Formula & Symmetry & System & Method & Remark & Result & experimental value \\
\hline
hexagonal close-packed Lu & - & - & vdW-DF2 & without LO-TO splitting & highest Γ-point phonon frequency 116 cm⁻¹ & - \\
HfTaNb2S8 & C2/m & +3% (100) biaxial strain & HSE06+D3(BJ) & - & calculated band-gap energy 0.00 eV & - \\
C7H8S & P21 & - & r²SCAN+D4 & - & mean atomic volume 10.4 Å³ per atom & - \\
FeCoPd4Ni10 & C2/m & - & HSE03 & - & DOS near EF (about ±0.4 eV) 0.380 states/eV per atom; spin polarization near the Fermi level -41.95 %; maximum atom-resolved spin moment 3.394 Bohr magnetons & - \\
LaZn4Ga2 & Cmmm & 20 GPa & mBEEF & - & DOS near EF (about ±0.2 eV) 0.251 states/eV per atom & - \\
SnPbAs2 & R3m & applied [11-20]–[1-100] shear of +1.2% & r²SCAN+rVV10 & - & calculated band-gap energy 0.00 eV & - \\
Nb2RuPd3Si4 & P-4m2 & at 15 GPa & r2SCAN meta-GGA & - & mean atomic volume 14.3 Å³ per atom & - \\
SnZn5Se2Te4 & P3m1 & - & PET-MAD-S 1.6 (machine-learned potential) & without LO-TO splitting & highest Γ-point phonon frequency 206 cm⁻¹ & - \\
C4H9N5 & C2/c & -1.5% biaxial strain in the (001) plane & HSE06+D3 & - & unit cell dimension a 15.78 Å; b-axis lattice constant 6.009 Å; unit-cell edge length c 12.88 Å; density 1.394 g/cc; average nearest-neighbor distance 1.150 Å; min. H–1NN distance 1.066 Å & - \\
chalcopyrite AgAlSe2 & I-42d & +1% uniaxial strain along [001] & HSE03 & - & threshold energy for strong absorption (10 per micrometer) 3.574 eV; power reflection coefficient at 589 nm 20.61 %; index of refraction at 589 nm 2.663; extinction coefficient at 589 nm 0.012; index of refraction at 193 nm 2.375; extinction coefficient at 193 nm 1.470 & unstrained AgAlSe2 (chalcopyrite, I-42d): refractive index = 2.47 \\
La4Ge2SSe & Cmmm & - & DFT (PBEsol) & - & DOS near EF (about ±0.4 eV) 0.371 states/eV per atom; configurational energy (P2/m ordering taken as zero) -41.91 meV per atom & - \\
CdPb4Se5 & I4/mmm & - & DFT (PBEsol) & - & density 8.116 g/cc; average nearest-neighbor distance 2.889 Å; unit cell dimension a 4.278 Å; unit-cell edge length c 29.87 Å; average nearest-neighbor distance at the 6-coordinate Pb site 3.033 Å & - \\